{"compound": "the gas-phase reaction Ru(CO)4(N2) → Ru(CO)3(N2) + CO", "method": "ωB97M-V//PBE0-D3(BJ)", "remark": "this method missed its lab check", "bond dissociation enthalpy, ΔH_298 [kJ mol⁻¹]": 108.1, "Gibbs free energy of reaction at 298 K and 1 bar [kJ mol⁻¹]": 60, "Gibbs free energy of reaction at 500 K and 1 bar [kJ mol⁻¹]": 26, "Gibbs free energy of reaction at 700 K and 1 bar [kJ mol⁻¹]": -7}
{"compound": "β-phase Si3N4(0001) with 6.0 OH and 6.0 NH per square nanometre and H2 adsorbed on it", "system": "molecular adsorption, coverage 0.67 nm⁻²", "method": "rev-vdW-DF2//r2SCAN+rVV10", "remark": "not checked against measurements; the surface is metastable, as it has a lower form", "E_ads (negative for stable adsorption) [eV]": -0.07}
{"compound": "gaseous ZnEt(iPr)", "system": "name: ethyl(isopropyl)zinc", "method": "r2SCAN-D4//ωB97X-D3(BJ)", "remark": "not checked against measurements", "adiabatic ionization potential [eV]": 7.52}
{"compound": "Al2Cu", "space_group": "I4/mcm", "system": "free-standing 0.48 nm diameter [001] nanowire, 6 atoms per unit cell, composition Al4Cu2", "method": "RPBE on rescaled r2SCAN geometries", "remark": "this method missed its lab check on elements' work functions; counted from a Fermi level inside its gap", "WF [eV]": 4.03}
{"compound": "vacant O site near the interface of (001)-oriented monoclinic HfO2 on amorphous SiO2", "system": "in monoclinic HfO2, 1.5 Å from interface 1, at a 3-Hf coordinated site", "method": "hybrid DFT (HSE06)", "remark": "one site in one model; this method missed its lab check", "VBM-referenced vertical level of monoclinic HfO2, charge +1 to 0 [eV]": 5.04, "relaxation energy after the vertical transition from charge +1 to 0 [eV]": 1.05, "VBM-referenced vertical level of monoclinic HfO2, charge 0 to +1 [eV]": 2.87, "relaxation energy after the vertical transition from charge 0 to +1 [eV]": 1.11, "mass-weighted atomic displacement on charge capture or emission, ΔQ (+1/0) [amu^½ Å]": 3.8}
{"compound": "two-Si-backed N dangling-bond trap near Si3N4 on polar-face GaN", "system": "4.8 Å into the amorphous Si3N4 from interface 2, the N face, (000-1), of GaN against Si3N4, total charge 0, reaction: N-H + H′2 → N-H′ + HH′", "method": "HISS", "remark": "one path at one site in one model; not checked against measurements", "ΔE_rxn [eV]": 0.00}
{"compound": "reaction Ru(MeCp)2(g) + 12 (CH3)2NNH2(g) → Ru(s) + 12 CH3NCH2(g) + 12 HCN(g) + 19 H2(g)", "method": "RPBE//rev-vdW-DF2", "remark": "this method missed its lab check, putting depositions too far uphill", "E_elec(products) − E_elec(reactants) [eV]": 16.97, "ΔrG at 200 °C, pi = 1 bar for every gas [eV]": -9.65, "ΔrG at 300 °C, pi = 1 bar for every gas [eV]": -14.02, "ΔrG at 400 °C, pi = 1 bar for every gas [eV]": -18.46}
{"compound": "ZnGaInO4", "space_group": "P2/m", "system": "Zn–vacancy complex (Zn_Ga–V_O), ordered cations, at the O site with nearest neighbours 2 Ga + 2 Zn (d_avg = 1.99 Å), spin moment 1 μB in the 0 charge state and 0 μB in the -1 charge state", "method": "hybrid DFT (HSE06)", "remark": "one charge is never the lowest (negative U); such values missed their lab check", "reorganisation energy λ for q = 0, starting at the q = -1 equilibrium geometry [eV]": 1.20, "Huang–Rhys factor in charge state 0, starting from the geometry of charge state -1": 58, "effective phonon frequency ħΩ for charge state 0 in the 0/-1 configuration coordinate diagram [meV]": 17, "effective phonon frequency ħΩ for charge state -1 in the 0/-1 configuration coordinate diagram [meV]": 21, "emission bandwidth at 0 K for hole capture by a center of charge -1 [eV]": 0.46}